Calculations on BaSe₃ (space group No. 63) with r2SCAN meta-GGA yield an enthalpy of formation of -1.18 eV/atom.
With PET-OMat-S+D3(BJ) (machine-learned potential), we obtain for CdGa₄P₄Te (space group No. 160) an enthalpy of formation of -0.31 eV/atom.
With RPA@r²SCAN, we obtain for HfIrSn (space group No. 216) an enthalpy of formation of -0.73 eV/atom.
Calculations on Na₂PdS₂ (space group No. 71) with RPA@r²SCAN yield an enthalpy of formation of -1.05 eV/atom.